[optB88-vdW//rev-vdW-DF2] Zr(N(CH3)2)4 adsorbed on Si-terminated ZrSi2(021) (axes c < a < b) (remark: the same calculation in rev-vdW-DF2 missed its lab check): adsorption energy (negative if bound) = -2.35 eV, formation energy (against Zr(s), CH4(g), NH3(g) and H2(g)) = 3.16 eV
[r2SCAN+rVV10] HF on clean Cu(100), undissociated, 0.99 molecules/nm² (remark: this method missed its lab check): adsorption energy (negative if bound) = -0.25 eV
[r2SCAN meta-GGA] orthorhombic InRhCa [Pnma], r2SCAN cell and atomic positions, with c > a > b: mean Fermi velocity = 5.87 ×10⁵ m/s
[ωB97M-V/SMD//B3LYP-D4 with no outer waters] aqueous conversion of [Ga(C4H4O5)(H2O)3]⁺ (octahedral, singlet, ligand bound by 1 alcohol OH and 2 carboxyl O, protonated at coordinated alcohol O) to [Ga(C4H4O5)(H2O)4]⁺ (octahedral, singlet, ligand bound by 1 alcohol O and 1 carboxyl O, protonated at carboxyl O), balanced by liquid water; ligand, in any protonation state: L-malate (remark: not checked against measurements): standard Gibbs energy change at 25 °C = 2.7 kJ/mol
[r2SCAN with HSE06 band edges] ZnInGaO4 [R3m], Ag on Zn's site (remark: less sure for a partly filled d or f shell; the host's gap may be too narrow; this method missed its lab check): transition level above valence band (+1/0) = 1.33 eV, transition level below conduction band (+1/0) = 1.70 eV, transition level above valence band (0/-1) = 2.38 eV, transition level below conduction band (0/-1) = 0.65 eV
[PBE0-D3(BJ)//ωB97X-D3(BJ)] gas-phase dissociative attachment (e + GaCl(NH2)2 → NH2 + GaCl(NH2)⁻) (remark: not checked against measurements): thermochemical threshold energy at 0 K = 1.44 eV
[r2SCAN+rVV10] pyridine adsorbed on α-quartz SiO2(0001) with 9.7 geminal silanols per nm², undissociated, 0.70 molecules/nm²: deformation energy of the surface = 0.33 eV, deformation energy of the adsorbate = 0.01 eV, interaction energy of the deformed adsorbate and surface = -1.02 eV, nonlocal dispersion term of the adsorption energy = -0.24 eV
[PBEsol ΔSCF on r2SCAN+rVV10 geometries] amorphous Al2O3 with 7.2 OH per nm², C atom (bonded to 3 H and C; one of 3 alike) of intact adsorbed tBuNH2, coverage 0.90 per nm² (remark: one small patch, and a learned potential made the glass; the surface is metastable, as it has a lower form): core-level C 1s binding energy (from the vacuum level of the adsorbate-free surface, calibrated to one measured line) = 290.53 eV
[r2SCAN-D4//PBE0-D3(BJ)] gas-phase reaction CH3CHNH → CH3CN + H2 (remark: the same calculation in ωB97M-V missed its lab check on main-group barriers): activation enthalpy at 298 K (one step) = 366.2 kJ/mol
[HSE06 on r2SCAN+rVV10 geometries] Sr-doped m-HfO2 (P21/c), 3.12 cat% Sr, with 1.56% compensating O vacancies, epitaxially strained to the (111) plane of the polar phase at +1% biaxial strain, in its own lowest-energy orientation, single Hf31SrO63 SQS (remark: not checked against measurements): energy relative to the polar Pca21 film = 44.0 meV per formula unit
[HSE06-D3(BJ)//r2SCAN+rVV10] six-coordinated surface site of ScF3(100), reaction ScI* + F* + SiI4(g) → ScI2* + SiFI3(g) at a top Sc atom (originally bonded to 6 F), 1.62 nm² supercell (remark: not checked against measurements): reaction energy of the ligand's uptake = -0.52 eV
[rev-vdW-DF2 with spin-orbit coupling] stack of 4 MoSe2 monolayers arranged as AbA CaC AcA CaC, registry given bottom first, anions in caps (remark: not checked against measurements): calculated band gap = 0.92 eV